DFT results

At the r2SCAN+U level, AlO8W3 in P-1, triclinic shows a shear modulus G of 105 GPa and an elastic modulus of 273 GPa.
According to DFT (r2SCAN), CdCs6In6Sn6 in R-3, rhombohedral has a shear modulus G of 7 GPa and an elastic modulus of 18 GPa.
At the DFT (r2SCAN) level, Mo3N4Ti in Fmm2, orthorhombic shows a shear modulus G of 225 GPa and an elastic modulus of 558 GPa.
At the DFT (r2SCAN) level, BaRbSb in Pnma, orthorhombic shows a shear modulus G of 8 GPa and an elastic modulus of 21 GPa.
According to DFT (r2SCAN), Au2CuTaTe4 in P-42c, tetragonal has a shear modulus G of 19 GPa and an elastic modulus of 47 GPa.
According to DFT (r2SCAN), AuBaBi4Cu2LaTh in Cc, monoclinic has a shear modulus G of 37 GPa and an elastic modulus of 93 GPa.
At the r2SCAN+rVV10 level, cobaltite (AsCoS) shows a shear modulus G of 123 GPa and an elastic modulus of 290 GPa.
According to DFT (r2SCAN), COs3Tc2 in P6_3/mmc, hexagonal has a shear modulus G of 164 GPa and an elastic modulus of 430 GPa.
According to DFT (r2SCAN), B4ScTi in P6/mmm, hexagonal has a shear modulus G of 240 GPa and an elastic modulus of 530 GPa.
According to DFT (r2SCAN), Be2CoTi in I4/mmm, tetragonal has a shear modulus G of 50 GPa and an elastic modulus of 129 GPa.
At the r2SCAN+rVV10 level, InSb5Sn4 in R3m, rhombohedral shows a shear modulus G of 26 GPa and an elastic modulus of 66 GPa.
At the r2SCAN+D4 level, C3Cl2Hf2Zr2 in R-3m, rhombohedral shows a shear modulus G of 43 GPa and an elastic modulus of 109 GPa.